{"formula": "bare Cu2O(111)", "case": "N atom (in C8H21N2Si; bonded to H, C and Si, and to Cu of the surface) of reacted SiH2(NHtBu)2 (split into C8H21N2Si (on Cu and O) and OH (with O from the slab, with no bond to the surface)), coverage 0.81 per nm²", "xc": "HSE06 ΔSCF on r2SCAN+rVV10 geometries", "remark": "its lab check passed, but had no case like this; another termination may be more stable; the surface is metastable, as it has a lower form; includes a rearrangement of the slab; other products may be lower", "core-level N 1s binding energy (from the vacuum level of the adsorbate-free surface, calibrated to one measured line) [eV]": 404.66}
{"formula": "Ta5N6", "sg": "P63/mcm", "case": "H trapped at a vacancy of Ta, the lowest of the inequivalent Ta sites, H next to 1 N", "xc": "r²SCAN", "remark": "the real crystal is probably full of vacancies, unlike this ideal one", "Bader charge of H [e]": 0.47, "Bader volume of H [Å³]": 2.2}
{"formula": "α-cristobalite SiO2(101) slab bearing 4.9 single silanols (≡Si-OH) per square nanometer of surface", "case": "band of the O-H stretch of OH bonded to Hf and Si (one mode per cell) at the reacting site after the step O-H* + Hf(OiPr)4 → O-Hf(OiPr)3* + iPrOH, 1.6 nm² cell", "xc": "r2SCAN+rVV10", "remark": "the product may have lower forms", "mean length of the stretching bonds [Å]": 0.968, "Cartesian force constant between the bond's two atoms (along the bond) [eV/Å²]": 46.6}
{"formula": "gas-phase formation of Ta(NH2)2Br3 and HBr from Ta(NH2)Br4 and NH3 by protonolysis", "xc": "transition-state theory with Eckart tunneling on CCSD(T)//ωB97X-D3(BJ)", "remark": "the same calculation in ωB97M-V missed its lab check on rates; its basis overbinds saddles with such heavy atoms, so the barrier is probably too low", "log10 of the rate constant in cm³ molecule⁻¹ s⁻¹ (100 °C, high-pressure limit)": -18.6, "log10 of the rate constant in cm³ molecule⁻¹ s⁻¹ (200 °C, high-pressure limit)": -17.6, "log10 of the rate constant in cm³ molecule⁻¹ s⁻¹ (300 °C, high-pressure limit)": -16.9, "log10 of the rate constant in cm³ molecule⁻¹ s⁻¹ (400 °C, high-pressure limit)": -16.4}
{"formula": "4H-SiC", "sg": "P63mc", "case": "S on C's site next to interstitial F, 4H polytype, charge 0, spin 1/2, on the hexagonal site of C, about Cs symmetry, nucleus: Si with 4 C at 1.87 to 1.89 Å, 3.12 Å from the atom with the most spin, mean of 2 alike", "xc": "r2SCAN on HSE06 geometries", "remark": "probably depends on the cell's size", "net spin on the atom (in its Voronoi cell) [electrons]": 0.016}
{"formula": "TiO2(101) (anatase), bare", "case": "reaction SiCl4 → SiCl3* + Cl* (dissociative adsorption), 1.16 nm² cell", "xc": "transition-state theory on HSE06-D3(BJ)//r2SCAN+rVV10", "remark": "r2SCAN+rVV10 missed its lab check on barriers; a barrierless path may exist", "log10 of the rate constant of crossing the barrier in s⁻¹ (from the adsorbed state, 100 °C)": 8.9, "log10 of the rate constant of crossing the barrier in s⁻¹ (from the adsorbed state, 200 °C)": 9.6, "log10 of the rate constant of crossing the barrier in s⁻¹ (from the adsorbed state, 300 °C)": 10.0, "log10 of the rate constant of crossing the barrier in s⁻¹ (from the adsorbed state, 400 °C)": 10.3}
{"formula": "aminated monoclinic HfO2(001), with 3.8 bridging NH2 and 3.8 bridging OH per nm²", "case": "N atom (in F2N; bonded to 2 F, and to N of the surface) of reacted NF3 (split into F2N (on N) and F (on Hf)), coverage 0.95 per nm²", "xc": "r2SCAN+rVV10", "remark": "the surface is metastable, as it has a lower form; other products may be lower", "shortest bond length N-F [Å]": 1.39, "longest bond length N-F [Å]": 1.44, "bond length N-N (to the surface) [Å]": 1.39, "height above the adsorbate-free surface's top heavy atom [Å]": 2.1}
{"formula": "gaseous Ru(allyl)I", "case": "name: (allyl)iodoruthenium", "xc": "G0W0@ωB97X-D3(BJ)//ωB97X-D3(BJ)", "remark": "not checked against measurements", "binding energy of occupied level 19 (counted from the highest, with levels of like energy grouped) [eV]": 15.7, "binding energy of occupied level 20 (counted from the highest, with levels of like energy grouped) [eV]": 17.3, "binding energy of occupied level 21 (counted from the highest, with levels of like energy grouped) [eV]": 19.6, "binding energy of occupied level 22 (counted from the highest, with levels of like energy grouped) [eV]": 19.7, "binding energy of occupied level 23 (counted from the highest, with levels of like energy grouped) [eV]": 22.7, "binding energy of occupied level 24 (counted from the highest, with levels of like energy grouped) [eV]": 26.1}
{"formula": "rhombohedral Bi2Se3", "sg": "R-3m", "case": "Mo on Bi's site, with the pure elements as reservoirs", "xc": "HSE06", "remark": "a hybrid suits this metal reservoir poorly; not checked against measurements", "formation energy with Fermi level in mid gap [eV]": 0.09, "most stable charge with Fermi level in mid gap [e]": 0.00, "formation energy with Fermi level at valence band top (charge +1) [eV]": -0.04, "formation energy with Fermi level at valence band top (charge 0) [eV]": 0.09}
{"formula": "a-GaZnO (Ga:Zn = 1:1)", "case": "Ga atom (bonded to 4 O; 3.85 Å from the defect) (the lower in coupling of 2 such) at an O vacancy holding two H (charge +2; as one H on metal and a hydroxyl; the missing O was bonded to 2 Ga and 1 Zn; nearest metals Zn at 1.7 Å, Ga at 1.8 Å, Ga at 3.0 Å, Ga at 3.1 Å and Ga at 3.6 Å)", "xc": "HSE06 on r2SCAN geometries", "remark": "such values missed their lab check; a learned potential made the glass; includes a lasting rearrangement of the glass; the sign means little, as η is near 1", "quadrupole coupling C_Q of ⁷¹Ga [MHz]": 8.7}
{"formula": "clean Si(111)-2×2 with adatoms", "case": "reaction SiH2Br2(g) → SiH2Br* + Br* (dissociative adsorption; SiH2Br goes to the Si rest atom and Br to the Si adatom) at an adatom and the nearest rest atom (bare Si and bare Si), 1.54 nm² cell", "xc": "transition-state theory on r2SCAN+rVV10", "remark": "this method missed its lab check on barriers; a lower path may exist", "log10 of the rate constant of crossing the barrier in s⁻¹ (from the adsorbed state, 800 °C)": 10.9, "log10 of the rate constant of crossing the barrier in s⁻¹ (from the adsorbed state, 1000 °C)": 11.1}
{"formula": "2H-AlN", "case": "Sc–Zr defect pair (ScAl–ZrAl), charge +1, atom: Sc with 5 N at 2.02 to 2.80 Å, part of the defect", "xc": "PBEsol ΔSCF on r2SCAN geometries", "remark": "such values missed their lab check, which had only other elements", "core-level Sc 2p binding-energy shift (relative to Sc on Al's site at charge 0) [eV]": 0.48}